[LAK on r2SCAN geometries] amorphous mixed oxide of indium, gallium and zinc in the atomic proportions 5:1:6, Zn atom (bonded to 5 O; 3.92 Å from the defect) at interstitial H (charge +1; as a hydroxyl; nearest metals Zn at 2.4 Å, Zn at 2.4 Å, In at 2.6 Å, Ga at 2.7 Å and In at 2.9 Å) (remark: such values missed their lab check; a learned potential made the glass): quadrupole coupling C_Q of ⁶⁷Zn = -24.2 MHz
[LAK on r2SCAN geometries] amorphous mixed oxide of indium, gallium and zinc in the atomic proportions 1:4:1, Zn atom (bonded to 4 O; 2.58 Å from the defect) at interstitial H (charge -1; as a hydroxyl; nearest metals Ga at 2.3 Å, Zn at 2.6 Å, Ga at 2.6 Å, In at 2.8 Å and Zn at 2.9 Å) (remark: such values missed their lab check; a learned potential made the glass; metals trap two of the electrons, and in HSE06 such forms are almost never as stable as charge +1; includes a lasting rearrangement of the glass): quadrupole coupling C_Q of ⁶⁷Zn = -26.3 MHz
[HSE06 on r2SCAN geometries] amorphous In-Ga-Zn oxide (In:Ga:Zn = 2:1:2), Zn atom (bonded to 4 O; 3.80 Å from the defect) at an O vacancy (charge +2; the missing O was bonded to 2 In and 1 Zn; nearest metals In at 1.7 Å, In at 2.4 Å, Zn at 2.8 Å, Ga at 3.1 Å and Zn at 3.5 Å) (remark: such values missed their lab check; a learned potential made the glass): quadrupole coupling C_Q of ⁶⁷Zn = -17.8 MHz
[HSE06 on r2SCAN geometries] amorphous In-Zn oxide (In:Zn = 1:1), Zn atom (bonded to 4 O; 2.16 Å from the defect) at an O vacancy (charge +2; the missing O was bonded to 1 In and 3 Zn; nearest metals In at 1.9 Å, Zn at 2.2 Å, Zn at 2.6 Å, Zn at 3.0 Å and Zn at 3.3 Å) (remark: such values missed their lab check; a learned potential made the glass; includes a lasting rearrangement of the glass): quadrupole coupling C_Q of ⁶⁷Zn = -26.8 MHz
[DFT-r2SCAN] amorphous oxide of Ga and Zn in the atomic ratio 1:5, Zn atom (bonded to 4 O at 1.89 to 2.08 Å), defect-free, quenched sample 6 (remark: such values missed their lab check; a learned potential made the glass): quadrupole coupling C_Q of ⁶⁷Zn = -26.5 MHz, field-gradient asymmetry η = 0.40
[DFT-r2SCAN] amorphous mixed oxide of indium, gallium and zinc in the atomic proportions 1:2:1, Zn atom (bonded to 4 O; 3.71 Å from the defect) at an O vacancy (charge +2; the missing O was bonded to 2 Ga and 2 Zn; nearest metals Ga at 2.1 Å, Zn at 2.2 Å, Zn at 2.5 Å, Ga at 2.6 Å and Ga at 3.4 Å) (remark: such values missed their lab check; a learned potential made the glass; the sign means little, as η is near 1): quadrupole coupling C_Q of ⁶⁷Zn = -16.4 MHz, field-gradient asymmetry η = 0.94
[DFT-r2SCAN] amorphous oxide of Ga and Zn in the atomic ratio 5:1, Zn atom (bonded to 4 O; 3.19 Å from the defect) at interstitial H (charge -1; as H on metal; nearest metals Ga at 1.5 Å, Zn at 2.1 Å, Ga at 2.5 Å, Ga at 2.8 Å and Ga at 2.9 Å) (remark: such values missed their lab check; a learned potential made the glass; usually not the lowest form at this charge): quadrupole coupling C_Q of ⁶⁷Zn = 9.8 MHz, field-gradient asymmetry η = 0.28
[DFT-r2SCAN] amorphous mixed oxide of indium, gallium and zinc in the atomic proportions 3:1:1, Zn atom (bonded to 5 O; 2.95 Å from the defect) at interstitial H (charge -1; as a hydroxyl; nearest metals Zn at 2.5 Å, In at 2.6 Å, In at 2.6 Å, Ga at 2.6 Å and In at 2.9 Å) (remark: such values missed their lab check; a learned potential made the glass; metals trap two of the electrons, and in HSE06 such forms are almost never as stable as charge +1; includes a lasting rearrangement of the glass): quadrupole coupling C_Q of ⁶⁷Zn = -22.1 MHz, field-gradient asymmetry η = 0.42
[LAK on r2SCAN geometries] amorphous mixed oxide of indium, gallium and zinc in the atomic proportions 1:1:2, Zn atom (bonded to 4 O; 3.38 Å from the defect) at an O vacancy holding two H (charge +2; as one H on metal and a hydroxyl; the missing O was bonded to 1 Ga and 2 Zn; nearest metals Ga at 1.9 Å, Zn at 2.0 Å, Zn at 2.5 Å, Ga at 3.3 Å and Zn at 3.4 Å) (remark: such values missed their lab check; a learned potential made the glass): quadrupole coupling C_Q of ⁶⁷Zn = 33.7 MHz
[HSE06 on r2SCAN geometries] amorphous oxide of In and Zn in the atomic ratio 1:2, Zn atom (bonded to 4 O at 1.96 to 2.04 Å) (the higher in coupling of 2 such), defect-free, quenched sample 4 (remark: such values missed their lab check; a learned potential made the glass): quadrupole coupling C_Q of ⁶⁷Zn = 18.0 MHz
[DFT-r2SCAN] amorphous mixed oxide of indium, gallium and zinc in the atomic proportions 1:3:6, Zn atom (bonded to 4 O; 3.85 Å from the defect) at an O vacancy (charge 0; the missing O was bonded to 1 Ga and 3 Zn; nearest metals Zn at 1.5 Å, Ga at 1.6 Å, Zn at 2.0 Å, Zn at 2.7 Å and Zn at 3.5 Å) (remark: such values missed their lab check; a learned potential made the glass): quadrupole coupling C_Q of ⁶⁷Zn = 21.7 MHz, field-gradient asymmetry η = 0.79
[LAK on r2SCAN geometries] amorphous Ga-Zn oxide (Ga:Zn = 1:2), Zn atom (bonded to 4 O; 3.71 Å from the defect) at an O vacancy holding two H (charge 0; as two H on metals; the missing O was bonded to 4 Zn; nearest metals Zn at 1.6 Å, Zn at 1.8 Å, Zn at 2.3 Å, Zn at 2.6 Å and Zn at 3.4 Å) (remark: such values missed their lab check; a learned potential made the glass): quadrupole coupling C_Q of ⁶⁷Zn = 16.2 MHz
[DFT-r2SCAN] amorphous oxide of In and Zn in the atomic ratio 1:5, Zn atom (neighbours O at 1.83, 1.89 and 1.94 Å; nearest metal Zn at 2.65 Å; 2.32 Å from the defect) at an O vacancy (charge +2; the missing O was bonded to 2 In and 2 Zn; nearest metals Zn at 2.3 Å, Zn at 2.4 Å, In at 2.4 Å, In at 2.7 Å and Zn at 2.9 Å) (remark: such values missed their lab check; a learned potential made the glass): quadrupole coupling C_Q of ⁶⁷Zn = 53.9 MHz, field-gradient asymmetry η = 0.47
[HSE06 on r2SCAN geometries] amorphous oxide of Ga and Zn in the atomic ratio 2:1, Zn atom (bonded to 4 O; 2.79 Å from the defect) at interstitial H (charge -1; as H on metal; nearest metals Zn at 1.6 Å, Zn at 1.7 Å, Zn at 2.8 Å, Ga at 3.0 Å and Zn at 3.1 Å) (remark: such values missed their lab check; a learned potential made the glass; usually not the lowest form at this charge): quadrupole coupling C_Q of ⁶⁷Zn = 19.7 MHz
[DFT-r2SCAN] amorphous mixed oxide of indium, gallium and zinc in the atomic proportions 2:3:1, Zn atom (bonded to 5 O at 1.94 to 2.42 Å), defect-free, quenched sample 3 (remark: such values missed their lab check; a learned potential made the glass): quadrupole coupling C_Q of ⁶⁷Zn = 19.8 MHz, field-gradient asymmetry η = 0.61
[HSE06 on r2SCAN geometries] amorphous In-Ga-Zn oxide (In:Ga:Zn = 5:1:3), Zn atom (bonded to 5 O at 1.89 to 2.32 Å), defect-free, quenched sample 5 (remark: such values missed their lab check; a learned potential made the glass): quadrupole coupling C_Q of ⁶⁷Zn = 24.9 MHz
[HSE06 on r2SCAN geometries] amorphous In-Ga-Zn oxide (In:Ga:Zn = 1:1:4), Zn atom (bonded to 5 O at 1.95 to 2.32 Å), defect-free, quenched sample 5 (remark: such values missed their lab check; a learned potential made the glass): quadrupole coupling C_Q of ⁶⁷Zn = -21.8 MHz
[HSE06 on r2SCAN geometries] amorphous oxide of Ga and Zn in the atomic ratio 1:1, Zn atom (bonded to 4 O; 3.48 Å from the defect) at interstitial H (charge -1; as a hydroxyl; nearest metals Ga at 2.5 Å, Zn at 2.6 Å, Zn at 2.8 Å, Zn at 2.8 Å and Ga at 3.1 Å) (remark: such values missed their lab check; a learned potential made the glass; metals trap two of the electrons; includes a lasting rearrangement of the glass): quadrupole coupling C_Q of ⁶⁷Zn = 28.5 MHz
[LAK on r2SCAN geometries] amorphous mixed oxide of indium, gallium and zinc in the atomic proportions 3:1:2, Zn atom (bonded to 5 O; 3.51 Å from the defect) at an O vacancy with one H 2.8 Å away (charge -1; as H on metal; the missing O was bonded to 1 In, 1 Ga and 2 Zn; the metals nearest to the vacant site are Ga at 1.5 Å, In at 1.8 Å, Zn at 2.7 Å, Zn at 2.9 Å and Zn at 3.0 Å) (remark: such values missed their lab check; a learned potential made the glass; it may ionize in a larger cell; metals trap two of the electrons, and in HSE06 such forms are almost never as stable as charge +1): quadrupole coupling C_Q of ⁶⁷Zn = -20.3 MHz
[HSE06 on r2SCAN geometries] amorphous mixed oxide of indium, gallium and zinc in the atomic proportions 1:3:2, Zn atom (bonded to 4 O; 3.43 Å from the defect) at interstitial H (charge -1; as H on metal; nearest metals Zn at 1.8 Å, In at 2.0 Å, Zn at 2.6 Å, Ga at 2.8 Å and Ga at 2.9 Å) (remark: such values missed their lab check; a learned potential made the glass; usually not the lowest form at this charge): quadrupole coupling C_Q of ⁶⁷Zn = 17.0 MHz
[DFT-r2SCAN] amorphous oxide of In and Zn in the atomic ratio 2:1, Zn atom (bonded to 4 O; 2.82 Å from the defect) at interstitial H (charge +1; as a hydroxyl; nearest metals In at 2.6 Å, In at 2.6 Å, In at 2.6 Å, In at 2.7 Å and Zn at 2.8 Å) (remark: such values missed their lab check; a learned potential made the glass; includes a lasting rearrangement of the glass): quadrupole coupling C_Q of ⁶⁷Zn = -11.6 MHz, field-gradient asymmetry η = 0.34
[LAK on r2SCAN geometries] amorphous In-Zn oxide (In:Zn = 1:3), Zn atom (bonded to 4 O; 3.66 Å from the defect) at interstitial H (charge -1; as a hydroxyl; nearest metals Zn at 2.3 Å, Zn at 2.5 Å, Zn at 2.7 Å, In at 2.7 Å and In at 2.7 Å) (remark: such values missed their lab check; a learned potential made the glass; it may ionize in a larger cell; metals trap two of the electrons, and in HSE06 such forms are almost never as stable as charge +1): quadrupole coupling C_Q of ⁶⁷Zn = 10.9 MHz
[LAK on r2SCAN geometries] amorphous mixed oxide of indium, gallium and zinc in the atomic proportions 3:2:1, Zn atom (bonded to 5 O; 2.67 Å from the defect) at an O vacancy (charge 0; the missing O was bonded to 1 In, 1 Ga and 1 Zn; nearest metals In at 1.8 Å, Ga at 2.5 Å, Zn at 2.6 Å, Zn at 2.7 Å and In at 3.3 Å) (remark: such values missed their lab check; a learned potential made the glass; it may ionize in a larger cell): quadrupole coupling C_Q of ⁶⁷Zn = 28.7 MHz
[DFT-r2SCAN] non-crystalline InGaZnO4 formed by cooling at 3 kelvin per picosecond, Zn atom (bonded to 4 O; to 5 O without the defect; 2.31 Å from the defect) at an O vacancy with one H 2.2 Å away (charge -1; as H on metal; the missing O was bonded to 1 In, 1 Ga and 2 Zn; the metals nearest to the vacant site are Ga at 1.7 Å, Zn at 1.8 Å, Zn at 2.3 Å, In at 2.4 Å and Zn at 2.9 Å) (remark: such values missed their lab check; a learned potential made the glass; metals trap two of the electrons, and in HSE06 such forms are almost never as stable as charge +1): quadrupole coupling C_Q of ⁶⁷Zn = 22.1 MHz, field-gradient asymmetry η = 0.56